First-principles data

r2SCAN gives TiV2NbSi8 (space group Pmm2) (+1% biaxial strain in the (001) plane) a density of electronic states g(E) within roughly 0.4 eV on either side of the Fermi level of 0.477 states/eV per atom, a ΔE vs. the undeformed cell of 2.910 meV/atom and a mean biaxial stress (tension positive) of 3.273 GPa. PBEsol predicts that monoclinic Al8C3Si3 (space group Cm) has a density of electronic states g(E) within roughly 0.4 eV on either side of the Fermi level of 0.202 states/eV per atom. PBE gives orthorhombic NbSc2O5 (space group Cmc2_1) a density of electronic states g(E) within roughly 0.4 eV on either side of the Fermi level of 0.436 states/eV per atom. r²SCAN+D3(BJ)-ATM predicts that monoclinic ordered Hf1.5Ti0.5N (space group Cc) has a density of electronic states g(E) within roughly 0.4 eV on either side of the Fermi level of 0.418 states/eV per atom. LDA predicts that orthorhombic CuNi2Mn (space group Cmmm) (remark: doubtful) has a density of electronic states g(E) within roughly 0.4 eV on either side of the Fermi level of 0.886 states/eV per atom. revPBE gives tetragonal Pd3Ca2Ba2CdO8 (space group P4/mmm) a density of electronic states g(E) within roughly 0.4 eV on either side of the Fermi level of 0.248 states/eV per atom. LDA gives hexagonal TaAlSe4 (space group P-6m2) (remark: doubtful) a density of electronic states g(E) within roughly 0.4 eV on either side of the Fermi level of 0.687 states/eV per atom. PBEsol predicts that cubic silicon diarsenide (SiAs2) (space group Pa-3) (on the lattice of SiP2) has a density of electronic states g(E) within roughly 0.4 eV on either side of the Fermi level of 0.147 states/eV per atom, a Voigt–Reuss–Hill shear modulus of 89.42 GPa, an aggregate Young's modulus Y (VRH) of 232.1 GPa, an elastic tensor component C11 of 297.9 GPa, an elastic tensor component C12 of 137.9 GPa and an elastic tensor component C44 of 96.31 GPa.